Computed values

According to PBE0-D3(BJ), gaseous MoO2Cl2(AsH3) has a d(Mo-O), centre to ligand of 1.660 Å, a d(Mo-Cl), centre to ligand of 2.273 Å, a d(Mo-As), centre to ligand of 3.167 Å, a central Mo atomic charge from intrinsic atomic orbitals of 1.54 e and a Bader partial charge on the Mo centre of 2.47 e. According to PBE0-D3(BJ), gaseous MoO2Cl2(NCMe) (NCMe: acetonitrile) has a d(Mo-O), centre to ligand of 1.662 Å, a d(Mo-Cl), centre to ligand of 2.287 Å, a d(Mo-N), centre to ligand of 2.466 Å, a central Mo atomic charge from intrinsic atomic orbitals of 1.57 e and a Bader partial charge on the Mo centre of 2.53 e. According to ωB97X-D3(BJ), gaseous MoOF4⁺ (doublet, cation of: tetrafluorooxomolybdenum) has a molybdenum–oxygen distance of 1.613 Å, a smallest molybdenum–fluorine internuclear separation (central atom to ligand) of 1.773 Å, a longest centre–ligand distance r_max(Mo–F) of 2.715 Å, a narrowest F–Mo–F angle of 72 degrees, a θ_max(F–Mo–F) of 114 degrees and a smallest ∠(F–Mo–O) of 105 degrees. At the PBE0-D3(BJ) level, gaseous MoOBr3 shows a d(Mo-O), centre to ligand of 1.641 Å, a d(Mo-Br), centre to ligand of 2.392 Å, a central Mo atomic charge from intrinsic atomic orbitals of 1.23 e and a Bader partial charge on the Mo centre of 1.99 e. At the ωB97X-D3(BJ) level, gaseous MoO⁺ (quartet, cation of: molybdenum monoxide) (remark: a ground state's spin is unsure) shows a molybdenum–oxygen distance of 1.612 Å. According to ωB97X-D3(BJ), gaseous MoO(NMe2)⁻ (triplet, anion of: (dimethylamido)oxomolybdenum) has a molybdenum–oxygen distance of 1.699 Å, a molybdenum–nitrogen distance of 1.987 Å and a θ_N-Mo-O of 133 degrees. According to ωB97X-D3(BJ), gaseous MoOF3 (name: trifluorooxomolybdenum) has a molybdenum–oxygen distance of 1.644 Å, a center-to-ligand Mo-F separation of 1.854 Å, a narrowest F–Mo–F angle of 96 degrees, a θ_max(F–Mo–F) of 109 degrees, a smallest ∠(F–Mo–O) of 108 degrees and a ∠(F–Mo–O)_max of 123 degrees. According to ωB97X-D3(BJ), the gas-phase reaction MoOF4 + HOSiH2OSiH2OH → MoO(OSiH2OSiH2OH)F3 + HF (second reactant: a molecular model of a pair of neighbouring silanols; surface modeled: silica) (remark: the new group bends back onto the metal, which a surface may not allow) has a Mo–O internuclear separation for the new bond in the first-listed product of 1.85 Å, a Mayer's bond order for the new molybdenum-oxygen bond in the first-listed product of 0.96, a H–O internuclear separation for the new bond in the first-listed product of 0.97 Å, a Mayer's bond order for the new hydrogen-oxygen bond in the first-listed product of 0.92 and a Hirshfeld charge q(Mo) in the first product of 1.05 e.